Calculated properties

1. glassy W72Y15N13: r2SCAN (remark: a learned potential made the glass; the alloy has partly unmixed; this method failed its lab check) thermal conductivity κ at 600 K 8.30 W/m-K
2. a-W62B38: r2SCAN (remark: a learned potential made the glass; this method failed its lab check) thermal conductivity κ at 100 K 1.85 W/m-K, thermal conductivity κ at 150 K 2.62 W/m-K, thermal conductivity κ at 200 K 3.37 W/m-K, thermal conductivity κ at 250 K 4.12 W/m-K, thermal conductivity κ at 400 K 6.46 W/m-K, thermal conductivity κ at 500 K 8.07 W/m-K
3. a-La44Ti26Ca24W6: r2SCAN (remark: a learned potential made the glass; the alloy has partly unmixed; this method failed its lab check) thermal conductivity κ at 100 K 1.49 W/m-K, thermal conductivity κ at 150 K 2.15 W/m-K, thermal conductivity κ at 200 K 2.81 W/m-K, thermal conductivity κ at 250 K 3.47 W/m-K, thermal conductivity κ at 400 K 5.47 W/m-K, thermal conductivity κ at 500 K 6.83 W/m-K
4. a-Mo72Ti16Nb12: r2SCAN (remark: a learned potential made the glass; some cells are partly ordered; this method failed its lab check) thermal conductivity κ at 100 K 2.80 W/m-K, thermal conductivity κ at 150 K 4.00 W/m-K, thermal conductivity κ at 200 K 5.15 W/m-K, thermal conductivity κ at 250 K 6.29 W/m-K, thermal conductivity κ at 400 K 9.72 W/m-K, thermal conductivity κ at 500 K 12.1 W/m-K
5. a-Hf60Cu40: r2SCAN (remark: a learned potential made the glass; this method failed its lab check) thermal conductivity κ at 100 K 1.64 W/m-K, thermal conductivity κ at 150 K 2.30 W/m-K, thermal conductivity κ at 200 K 2.95 W/m-K, thermal conductivity κ at 250 K 3.59 W/m-K, thermal conductivity κ at 400 K 5.53 W/m-K, thermal conductivity κ at 500 K 6.86 W/m-K
6. a-Mo59Nb25Ti16: r2SCAN (remark: a learned potential made the glass; some cells are partly ordered; this method failed its lab check) thermal conductivity κ at 100 K 2.79 W/m-K, thermal conductivity κ at 150 K 3.99 W/m-K, thermal conductivity κ at 200 K 5.14 W/m-K, thermal conductivity κ at 250 K 6.27 W/m-K, thermal conductivity κ at 400 K 9.64 W/m-K, thermal conductivity κ at 500 K 11.9 W/m-K
7. glassy W50N39Si11: r2SCAN (remark: a learned potential made the glass; this method failed its lab check) thermal conductivity κ at 100 K 1.09 W/m-K, thermal conductivity κ at 150 K 1.53 W/m-K, thermal conductivity κ at 200 K 1.94 W/m-K, thermal conductivity κ at 250 K 2.36 W/m-K, thermal conductivity κ at 400 K 3.62 W/m-K, thermal conductivity κ at 500 K 4.49 W/m-K
8. amorphous W58B37Ta5: r2SCAN (remark: a learned potential made the glass; this method failed its lab check) thermal conductivity κ at 100 K 1.87 W/m-K, thermal conductivity κ at 150 K 2.65 W/m-K, thermal conductivity κ at 200 K 3.40 W/m-K, thermal conductivity κ at 250 K 4.14 W/m-K, thermal conductivity κ at 400 K 6.34 W/m-K, thermal conductivity κ at 500 K 7.83 W/m-K
9. amorphous Ni55Ir18P18Ta9: r2SCAN (remark: a learned potential made the glass; this method failed its lab check) thermal conductivity κ at 600 K 9.44 W/m-K
10. a-Ta73Ni27: r2SCAN (remark: a learned potential made the glass; some cells are partly ordered; this method failed its lab check) thermal conductivity κ at 600 K 10.6 W/m-K
11. a-Pd81Si14Cu5: r2SCAN (remark: a learned potential made the glass; this method failed its lab check) thermal conductivity κ at 600 K 17.5 W/m-K
12. a-Zr62B38: r2SCAN (remark: a learned potential made the glass; this method failed its lab check) thermal conductivity κ at 600 K 7.92 W/m-K
13. a-Cu50Mo50: r2SCAN (remark: a learned potential made the glass; the alloy has partly unmixed; some cells are partly ordered; this method failed its lab check) thermal conductivity κ at 100 K 2.59 W/m-K, thermal conductivity κ at 150 K 3.68 W/m-K, thermal conductivity κ at 200 K 4.71 W/m-K, thermal conductivity κ at 250 K 5.73 W/m-K, thermal conductivity κ at 400 K 8.79 W/m-K, thermal conductivity κ at 500 K 10.8 W/m-K
14. a-Ni56Ir28P16: r2SCAN (remark: a learned potential made the glass; this method failed its lab check) thermal conductivity κ at 100 K 2.52 W/m-K, thermal conductivity κ at 150 K 3.64 W/m-K, thermal conductivity κ at 200 K 4.71 W/m-K, thermal conductivity κ at 250 K 5.77 W/m-K, thermal conductivity κ at 400 K 8.88 W/m-K, thermal conductivity κ at 500 K 10.9 W/m-K
15. a-Ni50B25W17Ta8: r2SCAN (remark: a learned potential made the glass; this method failed its lab check) thermal conductivity κ at 600 K 9.42 W/m-K
16. glassy Zr51Si29N20: r2SCAN (remark: a learned potential made the glass; this method failed its lab check) thermal conductivity κ at 100 K 1.37 W/m-K, thermal conductivity κ at 150 K 1.93 W/m-K, thermal conductivity κ at 200 K 2.45 W/m-K, thermal conductivity κ at 250 K 2.95 W/m-K, thermal conductivity κ at 400 K 4.43 W/m-K, thermal conductivity κ at 500 K 5.42 W/m-K
17. glassy Ni53Ir29N13Si5: r2SCAN (remark: a learned potential made the glass; this method failed its lab check) thermal conductivity κ at 600 K 12.1 W/m-K
18. glassy Cu68N32: r2SCAN (remark: a learned potential made the glass; this method failed its lab check) thermal conductivity κ at 100 K 0.959 W/m-K, thermal conductivity κ at 150 K 1.32 W/m-K, thermal conductivity κ at 200 K 1.64 W/m-K, thermal conductivity κ at 250 K 1.95 W/m-K, thermal conductivity κ at 400 K 2.84 W/m-K, thermal conductivity κ at 500 K 3.42 W/m-K
19. a-Zr51La20Ta19Cu10: r2SCAN (remark: a learned potential made the glass; the alloy has partly unmixed; this method failed its lab check) thermal conductivity κ at 100 K 2.03 W/m-K, thermal conductivity κ at 150 K 2.90 W/m-K, thermal conductivity κ at 200 K 3.76 W/m-K, thermal conductivity κ at 250 K 4.61 W/m-K, thermal conductivity κ at 400 K 7.22 W/m-K, thermal conductivity κ at 500 K 8.99 W/m-K
20. a-W74Ni26: r2SCAN (remark: a learned potential made the glass; this method failed its lab check) thermal conductivity κ at 100 K 2.24 W/m-K, thermal conductivity κ at 150 K 3.17 W/m-K, thermal conductivity κ at 200 K 4.06 W/m-K, thermal conductivity κ at 250 K 4.95 W/m-K, thermal conductivity κ at 400 K 7.61 W/m-K, thermal conductivity κ at 500 K 9.41 W/m-K
21. a-Ni60Hf31Ta9: r2SCAN (remark: a learned potential made the glass; some cells are partly ordered; this method failed its lab check) thermal conductivity κ at 100 K 1.80 W/m-K, thermal conductivity κ at 150 K 2.54 W/m-K, thermal conductivity κ at 200 K 3.26 W/m-K, thermal conductivity κ at 250 K 3.98 W/m-K, thermal conductivity κ at 400 K 6.12 W/m-K, thermal conductivity κ at 500 K 7.55 W/m-K
22. amorphous Zr56Ti33Si11: r2SCAN (remark: a learned potential made the glass; this method failed its lab check) thermal conductivity κ at 600 K 9.38 W/m-K
23. glassy Ni68Ti12Ta11N9: r2SCAN (remark: a learned potential made the glass; this method failed its lab check) thermal conductivity κ at 600 K 9.75 W/m-K
24. a-W62Ta27Ni11: r2SCAN (remark: a learned potential made the glass; some cells are partly ordered; this method failed its lab check) thermal conductivity κ at 600 K 11.2 W/m-K
25. amorphous W70Si30: r2SCAN (remark: a learned potential made the glass; this method failed its lab check) thermal conductivity κ at 100 K 1.83 W/m-K, thermal conductivity κ at 150 K 2.59 W/m-K, thermal conductivity κ at 200 K 3.33 W/m-K, thermal conductivity κ at 250 K 4.04 W/m-K, thermal conductivity κ at 400 K 6.16 W/m-K, thermal conductivity κ at 500 K 7.60 W/m-K
26. a-Cu58Mo42: r2SCAN (remark: a learned potential made the glass; the alloy has partly unmixed; some cells are partly ordered; this method failed its lab check) thermal conductivity κ at 100 K 2.62 W/m-K, thermal conductivity κ at 150 K 3.73 W/m-K, thermal conductivity κ at 200 K 4.78 W/m-K, thermal conductivity κ at 250 K 5.80 W/m-K, thermal conductivity κ at 400 K 8.81 W/m-K, thermal conductivity κ at 500 K 10.8 W/m-K
27. amorphous W70B30: r2SCAN (remark: a learned potential made the glass; this method failed its lab check) thermal conductivity κ at 600 K 9.99 W/m-K
28. a-Ni50W28B22: r2SCAN (remark: a learned potential made the glass; this method failed its lab check) thermal conductivity κ at 600 K 9.87 W/m-K
29. a-Ni63Si20B17: r2SCAN (remark: a learned potential made the glass; this method failed its lab check) thermal conductivity κ at 600 K 10.1 W/m-K
30. amorphous W60Zr26Ta14: r2SCAN (remark: a learned potential made the glass; this method failed its lab check) thermal conductivity κ at 100 K 2.07 W/m-K, thermal conductivity κ at 150 K 2.94 W/m-K, thermal conductivity κ at 200 K 3.77 W/m-K, thermal conductivity κ at 250 K 4.60 W/m-K, thermal conductivity κ at 400 K 7.10 W/m-K, thermal conductivity κ at 500 K 8.80 W/m-K
31. a-Ni50Ta50: r2SCAN (remark: a learned potential made the glass; some cells are partly ordered; this method failed its lab check) thermal conductivity κ at 100 K 1.94 W/m-K, thermal conductivity κ at 150 K 2.76 W/m-K, thermal conductivity κ at 200 K 3.56 W/m-K, thermal conductivity κ at 250 K 4.34 W/m-K, thermal conductivity κ at 400 K 6.69 W/m-K, thermal conductivity κ at 500 K 8.27 W/m-K
32. amorphous Mo62B28Si10: r2SCAN (remark: a learned potential made the glass; this method failed its lab check) thermal conductivity κ at 600 K 10.5 W/m-K